a-Ga-Zn-O (cation ratio Ga:Zn = 1:2), O atom (bonded to 4 Zn; 3.63 Å from the defect) at interstitial H (charge -1; as a hydroxyl; nearest metals Zn at 2.2 Å, Zn at 2.4 Å, Zn at 2.4 Å, Zn at 2.4 Å and Zn at 2.7 Å)
functional: HSE06 on r2SCAN geometries
remark: such values missed their lab check; a learned potential made the glass; metals trap two of the electrons, and in HSE06 such forms are almost never as stable as charge +1; includes a lasting rearrangement of the glass
C_Q (e²qQ/h) of ¹⁷O: -2.13 MHz

amorphous In-Ga-Zn oxide (In:Ga:Zn = 1:3:6), O atom (bonded to 1 In and 3 Zn; 2.79 Å from the defect) at an O vacancy with one H 4.0 Å away (charge -1; as H on metal; the missing O was bonded to 2 Ga and 2 Zn; the metals nearest to the vacant site are Ga at 1.3 Å, Zn at 1.8 Å, Zn at 2.0 Å, Zn at 3.1 Å and Ga at 3.6 Å)
functional: LAK on r2SCAN geometries
remark: such values missed their lab check; a learned potential made the glass; metals trap two of the electrons, and in HSE06 such forms are almost never as stable as charge +1; includes a lasting rearrangement of the glass
C_Q (e²qQ/h) of ¹⁷O: 3.50 MHz

a-In–Ga–Zn–O with cation ratio In:Ga:Zn = 4:1:1, O atom (bonded to 3 In and 1 Zn at 2.13 to 2.23 Å), defect-free, quenched sample 5
functional: HSE06 on r2SCAN geometries
remark: such values missed their lab check; a learned potential made the glass
C_Q (e²qQ/h) of ¹⁷O: -2.47 MHz

amorphous In-Zn oxide (In:Zn = 1:3), O atom (bonded to 2 In and 2 Zn at 1.89 to 2.43 Å), defect-free, quenched sample 7
functional: r2SCAN meta-GGA
remark: such values missed their lab check; a learned potential made the glass
C_Q (e²qQ/h) of ¹⁷O: 3.49 MHz
η (EFG): 0.52

amorphous Ga-Zn oxide (Ga:Zn = 2:1), O atom (bonded to 2 Ga and 1 Zn; 2.75 Å from the defect) at an O vacancy holding two H (charge 0; as two H on metals; the missing O was bonded to 2 Ga and 1 Zn; nearest metals Ga at 2.0 Å, Zn at 2.0 Å, Ga at 2.3 Å, Ga at 3.2 Å and Ga at 3.2 Å)
functional: r2SCAN meta-GGA
remark: such values missed their lab check; a learned potential made the glass
C_Q (e²qQ/h) of ¹⁷O: 5.61 MHz
η (EFG): 0.41

amorphous In-Zn oxide (In:Zn = 1:2), O atom (bonded to 4 In; 3.79 Å from the defect) at interstitial H (charge +1; as a hydroxyl; nearest metals Zn at 2.2 Å, In at 2.5 Å, In at 2.7 Å, Zn at 2.8 Å and Zn at 2.9 Å)
functional: r2SCAN meta-GGA
remark: such values missed their lab check; a learned potential made the glass; the sign means little, as η is near 1
C_Q (e²qQ/h) of ¹⁷O: -2.17 MHz
η (EFG): 1

a-InGaZnO₄ model prepared by cooling at 270 K/ps, O atom (bonded to 2 In, 1 Ga and 1 Zn; 3.64 Å from the defect) at interstitial H (charge +1; as a hydroxyl; nearest metals Ga at 2.4 Å, Zn at 2.5 Å, Ga at 3.2 Å, Ga at 3.3 Å and In at 3.4 Å)
functional: LAK on r2SCAN geometries
remark: such values missed their lab check; a learned potential made the glass
C_Q (e²qQ/h) of ¹⁷O: 0.94 MHz

a-In–Ga–Zn–O with cation ratio In:Ga:Zn = 3:1:1, O atom (bonded to 3 In at 2.06 to 2.17 Å), defect-free, quenched sample 7
functional: r2SCAN meta-GGA
remark: such values missed their lab check; a learned potential made the glass
C_Q (e²qQ/h) of ¹⁷O: 3.04 MHz
η (EFG): 0.45

amorphous In-Zn oxide (In:Zn = 5:1), O atom (bonded to 3 In and 1 Zn at 2.09 to 2.21 Å), defect-free, quenched sample 6
functional: r2SCAN meta-GGA
remark: such values missed their lab check; a learned potential made the glass
C_Q (e²qQ/h) of ¹⁷O: -1.77 MHz
η (EFG): 0.67

a-In–Ga–Zn–O with cation ratio In:Ga:Zn = 2:3:1, O atom (bonded to 3 Ga at 1.85 to 2.00 Å), defect-free, quenched sample 6
functional: HSE06 on r2SCAN geometries
remark: such values missed their lab check; a learned potential made the glass
C_Q (e²qQ/h) of ¹⁷O: 6.01 MHz

a-Ga-Zn-O (cation ratio Ga:Zn = 1:5), O atom (bonded to 4 Zn; 3.04 Å from the defect) at an O vacancy (charge +2; the missing O was bonded to 4 Zn; nearest metals Zn at 2.1 Å, Zn at 2.4 Å, Zn at 2.6 Å, Zn at 3.0 Å and Ga at 3.2 Å)
functional: LAK on r2SCAN geometries
remark: such values missed their lab check; a learned potential made the glass; includes a lasting rearrangement of the glass; the sign means little, as η is near 1
C_Q (e²qQ/h) of ¹⁷O: -2.62 MHz

non-crystalline Ga₂O₃, O atom (bonded to 3 Ga; 2.78 Å from the defect) at an O vacancy (charge 0; the missing O was bonded to 3 Ga; nearest metals Ga at 1.4 Å, Ga at 1.6 Å, Ga at 2.3 Å, Ga at 3.1 Å and Ga at 3.6 Å)
functional: r2SCAN meta-GGA
remark: such values missed their lab check; a learned potential made the glass
C_Q (e²qQ/h) of ¹⁷O: 4.91 MHz
η (EFG): 0.80